Task: estimate the HSE result for an Al_Si-C_Si pair in 3C-SiC (space group F-43m, No. 216) (3C polytype, charge 0, spin 1/2, about Cs symmetry, nucleus: C with 1 C at 1.59 Å, 2 Si at 1.94 Å and 1 Al at 2.19 Å, with the most spin).
Answer: isotropic HFCC for ¹³C 49.5 MHz, anisotropic ¹³C HFC A_aniso (A∥ = A_iso + 2A_aniso) 44.8 MHz, net spin within the atom's Voronoi cell 0.468 electrons, s contribution to the site's PAW-sphere spin magnetisation 0.016 electrons and spin-up minus spin-down p occupation in the atom's PAW sphere 0.251 electrons

Q: What does r²SCAN + Kubo-Greenwood on PBEsol geometries give for Ti randomly substituted for Mo in Mo (space group Im-3m, No. 229) (mean over directions with stationary atoms, 6.0 defects for every 100 sites of the host lattice)?
A: The ρ0 is 5.3 micro-ohm cm and the residual electrical resistivity normalized by defect concentration is 0.88 μΩ cm per % of sites.

Task: estimate the r²SCAN result for an In atom (bonded to 6 O; 2.68 Å from the defect) at interstitial H (charge +1; as a hydroxyl; nearest metals In at 2.5 Å, In at 2.6 Å, In at 2.7 Å, Ga at 2.7 Å and Zn at 3.0 Å) in amorphous In-Ga-Zn oxide (In:Ga:Zn = 5:1:6) (remark: such values missed their lab check, which had only other elements; a learned potential made the glass; the sign means little, as η is near 1).
Answer: ¹¹⁵In C_Q -138 MHz and ηQ 0.97

Task: estimate the LAK on r²SCAN geometries result for an O atom (bonded to 1 Ga and 2 Zn; 2.79 Å from the defect) at an O vacancy holding two H (charge +2; as one H on metal and a hydroxyl; the missing O was bonded to 1 Ga and 3 Zn; nearest metals Ga at 1.7 Å, Zn at 2.1 Å, Zn at 2.1 Å, Zn at 2.3 Å and Zn at 3.4 Å) in amorphous Ga-Zn oxide (Ga:Zn = 1:5) (remark: such values missed their lab check; a learned potential made the glass).
Answer: C_Q(¹⁷O) 4.52 MHz

Task: estimate the GGA-PBEsol result for HfO2 in the tetragonal P42/nmc structure with Li replacing 6.25% of the cations, charge-balanced by vacancies on 4.69% of the O sites (0 GPa, Hf30Li2O61 quasirandom supercell, single configuration) (remark: not checked against measurements; the tetragonal cell is distorted, and is tetragonal only on average).
Answer: smallest pseudocubic lattice constant 5.074 Å, intermediate pseudocubic lattice constant 5.085 Å and long-axis lattice parameter of the pseudocubic cell 5.095 Å

Task: estimate the rev-vdW-DF2 result for a single Pd atom adsorbed on monolayer 1T-HfS2 (remark: the same calculation in r2SCAN+rVV10 missed its lab check on barriers).
Answer: ΔE_hop, easy direction 0.656 eV

Q: What does HSE give for a Hf_Al-Mg_Al pair in AlN (charge -1, spin 1/2, about Cs symmetry, nucleus: Al with 4 N at 1.87 to 1.91 Å, 3.25 Å from the atom with the most spin) (remark: the isotropic part lacks core polarization)?
A: The isotropic component of the aluminum-27 hyperfine interaction is 39.0 MHz and the b(²⁷Al) = (A∥ − A_iso)/2 is 1.76 MHz.

Q: What does rev-vdW-DF2 give for CH3 on the CO-modified RuAl(100) slab (aluminum termination, initial CO surface density 11.2 per nm²) (A = 1.07 nm²) (remark: the layer rearranges into a higher form than its reference, and a lower one may exist)?
A: The net QTAIM charge on the adsorbate is -0.71 e, the change in surface work function after adsorption is 0.06 eV and the upper end of the adsorbate's harmonic vibrational spectrum is 3064 cm-1.

Q: What does harmonic transition-state theory on r²SCAN+rVV10//rev-vdW-DF2 give for the reaction Ru(CH2CHCHCH2)(PhEt)* + O* → Ru(CH2CHCHCH)(PhEt)* + OH* on Ru(0001) (PhEt: ethylbenzene) (remark: the same calculation in rev-vdW-DF2 missed its lab check on barriers; a bond is so stretched that an adsorbate may be little more than its pieces; the barrier may be far too high, as the path may not begin at the reactant's lowest pose)?
A: The base-10 logarithm of the per-site forward rate constant in s⁻¹ at 200 °C and unit coverages is -4.1, the base-10 logarithm of the per-site forward rate constant in s⁻¹ at 300 °C and unit coverages is -1.4 and the base-10 logarithm of the per-site forward rate constant in s⁻¹ at 400 °C and unit coverages is 0.6.

Task: estimate the PBEsol on r²SCAN geometries result for beryllium impurity atoms dissolved in W (space group Im-3m, No. 229) (remark: the same calculation in r2SCAN missed its lab check on differences between solutes).
Answer: equilibrium activation enthalpy of vacancy-assisted diffusion, with its most stable site as the zero of energy 5.14 eV

Task: estimate the HSE06 on r²SCAN geometries result for an In atom (bonded to 5 O; 2.61 Å from the defect) at interstitial H (charge +1; as a hydroxyl; nearest metals In at 2.6 Å, In at 2.6 Å, In at 2.6 Å, In at 2.8 Å and In at 3.4 Å) in amorphous In-Zn-O with In:Zn = 5:1 (remark: such values missed their lab check, which had only other elements; a learned potential made the glass).
Answer: ¹¹⁵In C_Q 180 MHz

Task: estimate the r²SCAN result for Cr migration by the vacancy mechanism in ScAl (space group Pm-3m) (on Al's site, paired with a vacancy of Al) (remark: not checked against measurements; the whole cell distorts, so it may depend on the cell's size; an upper bound; activation energies built on it missed their lab check).
Answer: migration barrier in all three dimensions 2.81 eV and energy of the highest solute–vacancy exchange transition state above the lowest-energy solute–vacancy pair 1.60 eV

Task: estimate the HSE06-D3//r²SCAN+rVV10 result for GaMe3 adsorbed on bare Ge(111), with adatoms and rest atoms (2×2) (molecular adsorbate, areal density 0.60 nm⁻²) (remark: the same calculation in r2SCAN+rVV10 missed its lab check; at best metastable, as a reacted form is lower in r2SCAN+rVV10).
Answer: E_slab+ads − E_slab − E_ads,free -0.95 eV

Q: What does r²SCAN ΔSCF on r²SCAN+rVV10 geometries give for an O atom (in C9H24N3O3Zr; bonded to H and O) of the adsorbed product of the step O-Zr(NEtMe)3* + O3 → O-Zr(NEtMe)2(NMeCHMe-OOOH)* (earlier: Zr(NEtMe)4 binds at O-H and loses NEtMe as HNEtMe) on α-cristobalite SiO2(101) with 4.9 single silanols per nm² (coverage 0.61 per nm²) (remark: not checked against measurements; the product may have lower forms; less sure, as electrons probably drifted into a level that the hole pulls down)?
A: The ΔBE(O 1s) vs. O bonded to O in O3(g) is -2.45 eV and the screening contribution to the O 1s binding energy shift vs. O bonded to O in gaseous O3 is -1.70 eV.

Q: What does LAK on r²SCAN geometries give for Mn-substituted Si3Ge (P-4m2, 2.08% of Si atoms replaced, dopant density 7.5×10²⁰ cm⁻³) (ordered alloy, neutral dopant supercell, mm2 site bonded to 2 Si and 2 Ge, cell not relaxed after doping (undoped r2SCAN lattice), no spin-orbit) (remark: not checked against measurements; another form is close in energy, and other methods may prefer it; its carriers are neither clearly free nor bound; the valence band edge is ill-defined)?
A: The calculated mean position of the majority-spin Mn d level in the band gap with respect to the valence band top is 0.39 eV, the calculated bottom of the majority-spin manganese d band inside the band gap above the valence-band edge is 0.10 eV, the calculated top of the spin-majority Mn d states within the gap relative to the valence band maximum is 0.49 eV, the filling of the majority-spin Mn d level in the gap is 23 % and the share on Mn of the majority-spin Mn d level in the gap is 27 %.

Task: estimate the HSE result for Ir on Ga's site in Ga7AlAs8 (space group F-43m) (an ordered alloy, on the 4a site with 4 As neighbours at a mean 2.46 Å).
Answer: nearest-neighbour Ir–As distance, charge state -1 2.36 Å and Ir off-site displacement, q = -1 0.15 Å